First-principles data

| Compound | Space group | Case | Functional | Remark | max. stable charge state q [e] | Lowest charge state that is stable [e] |
|---|---|---|---|---|---|---|
| tetragonal ordered In₀.₅Al₀.₅P | P4̄m2, No. 115 | silver-on-aluminum substitution (Ag_Al) | HSE06 | - | 0.00 | -2 |
| cubic ordered Mg₀.₁₂₅Zn₀.₈₇₅Se | F4̄3m, No. 216 | aluminum-on-zinc substitution (Al_Zn), ordered alloy, 24g Wyckoff site, 4-fold Se coordination, average bond length 2.46 Å | HSE06 | this method missed its lab check | 1 | 0.00 |